Task: estimate the DFT-PBEsol result for Sn$_5$V$_3$Ge (C2).
Answer: energy of mixing from VGe2 and VSn2 in the P6222 structure 31.02 meV/atom, Poisson's ratio (Hill average) 0.257, longitudinal speed of sound in a polycrystal 4.903 km/s, transverse speed of sound in a polycrystal 2.805 km/s and elastic Debye temperature 352.1 K

Task: estimate the hybrid DFT (HSE06) result for As substituting for P (6-fold site) in KZn4P3 (R-3m) (1 in 12).
Answer: theoretical widest gap near the Fermi level 1.169 eV and theoretical gap between filled and empty levels 1.169 eV

Q: What does DFT-PBEsol give for a W-for-vanadium substitution in Al$_2$VB$_2$O$_7$ (R32) (1 in 4)?
A: The theoretical widest gap near the Fermi level is 0.585 eV and the theoretical gap between filled and empty levels is 0.209 eV.

Q: What does DFT (r2SCAN) give for the (10-10) surface of Ca2RhAl3 (P63/mmc) (9.6 Å film)?
A: The work function is 2.9 eV.

Task: estimate the hybrid DFT (HSE06) result for IrPtGeSi$_3$ (Cm).
Answer: volume 16 Å³ per atom

Q: What does DFT-PBEsol give for Al$_4$InAs$_4$Sb (R3m)?
A: The formation energy is -0.3 eV per atom.

Q: What does hybrid DFT (HSE06) give for an Al-for-Sn substitution (site 3 of 5) in Sn$_5$Ge$_9$ (Imm2) (1 in 10)?
A: The density of states within about 0.4 eV of the Fermi level is 0.131 states/eV per atom.

Q: What does HSE03 give for the (0 1 0) surface of Zn$_3$Hg$_2$Se$_4$Te (R3m) (8.4 Å film)?
A: The electron affinity is 4.2 eV.

Task: estimate the DFT-PBEsol result for the (100) surface of VZnGa2 (I-4m2) (5.4 Å film).
Answer: magnetic moment 0.5 μB per atom

Q: What does DFT-PBEsol give for Cu$_3$BeSe$_2$Te$_2$ (C2)?
A: The reflectance at 589 nm is 55.77 %, the refractive index at 589 nm is 0.496, the extinction coefficient at 589 nm is 1.500, the refractive index at 193 nm is 1.800 and the extinction coefficient at 193 nm is 1.794.

Q: What does vdW-DF2 give for a neutral Fe vacancy defect in Fe$_3$VTa$_2$ (P6$_3$/mmc) (36-atom cell, from the pure elements) (remark: doubtful: it includes the strain energy of another functional's geometry)?
A: The formation energy is 1.8 eV.

Q: What does N12-SX give for a Nb-for-Sn substitution in stannite silver zinc tin sulfide (1 in 4) (remark: doubtful)?
A: The theoretical widest gap near the Fermi level is 0.623 eV.

Task: estimate the DFT (r2SCAN) result for the (1 0 0) surface of In$_3$PtBa (I4mm) (9.5 Å film).
Answer: surface energy 0.7 J/m²

Q: What does DFT (r2SCAN) give for a Fe-for-Sb substitution (next to 3 Se and 3 Te) in Sb$_2$Se$_2$Te (R3m) (1 in 14) (remark: doubtful: it includes the strain energy of another functional's geometry)?
A: The substitution energy is 0.3 eV.

Task: estimate the HISS result for the (101) surface of La4YSn3 (I4/mcm) (5.6 Å film).
Answer: theoretical band gap 0.0 eV

Task: estimate the SevenNet-0 (machine-learned potential) result for Pt$_3$Cd$_2$Si (R-3m).
Answer: volume 17 Å³ per atom

Q: What does PET-OMat-S (machine-learned potential) give for a neutral Se-on-vanadium antisite defect in VMoSe$_4$ (Pmma) (24-atom cell, from the pure elements) (remark: doubtful: it includes the strain energy of another functional's geometry)?
A: The formation energy is 4.1 eV.

Q: What does r2SCAN+D3(BJ) give for a sheet of InSbTe3 (Pnma) (2 layers)?
A: The cleavage energy is 0.3 J/m².

Task: estimate the DFT-PBEsol result for Ga2AlN2P (Imm2).
Answer: theoretical gap between filled and empty levels 0.072 eV

Task: estimate the DFT-PBEsol result for the (1 0 0) surface of ZnPt$_2$Rh (I4/mmm) (5.8 Å film).
Answer: density of states within about 0.2 eV of the Fermi level 0.955 states/eV per atom and largest spin moment on one atom 0.000 μB

Task: estimate the r2SCAN+rVV10 result for MoNi4 (C2/m).
Answer: density of states within about 0.4 eV of the Fermi level 1.153 states/eV per atom, spin polarisation near the Fermi level -52.42 % and largest spin moment on one atom 0.805 μB

Task: estimate the hybrid DFT (HSE06) result for a Te-for-I substitution in FrIBrCl (R3m) (1 in 8).
Answer: theoretical widest gap near the Fermi level 1.129 eV, net spin moment of the cell 1 μB and largest spin moment on one atom 0.570 μB

Q: What does DFT-PBEsol give for TiV6Mn2 (C2/m)?
A: The formation energy is -0.2 eV per atom.

Task: estimate the EAM (force field) result for Al$_2$Pd$_5$ (C2/c) (remark: without LO-TO splitting).
Answer: highest zone-center phonon 288 cm⁻¹

Task: estimate the HSE06@PBE result for CdHgZnS3 (C2).
Answer: theoretical band gap 1.6 eV

Q: What does WC give for Al$_3$Ga$_2$P$_4$As (Imm2)?
A: The theoretical widest gap near the Fermi level is 1.394 eV and the theoretical gap between filled and empty levels is 1.394 eV.

Q: What does r2SCAN+D3(BJ) give for a free-standing 2D crystal of indium monotelluride (InTe) (R-3m) (1 layer)?
A: The ionization energy is 5.6 eV.

Q: What does HISS give for the (1 1 0) surface of NiPdSb (F-43m) (10.4 Å film)?
A: The theoretical band gap is 0.0 eV.

Task: estimate the hybrid DFT (HSE06) result for the (10-11) surface of InZn$_2$Ba$_4$ (R-3m) (14.6 Å film).
Answer: theoretical band gap 0.0 eV

Q: What does DFT (r2SCAN) give for AgTa$_8$ (C2/m)?
A: The lattice constant a is 10.29 Å, the lattice constant b is 9.689 Å, the lattice constant c is 3.437 Å, the density is 15.99 g/cm³, the mean distance to the nearest neighbour is 2.835 Å and the mean distance from Ag to its 14 nearest neighbours is 3.062 Å.

Q: What does DFT (r2SCAN) give for the (1 1 0) surface of AgKC$_2$ (P4/mmm) (12.0 Å film)?
A: The electron affinity is 2.6 eV.

Q: What does r2SCAN+D3(BJ) give for a sheet of Ta2W3S10 (Cm) (2 layers)?
A: The work function is 5.9 eV.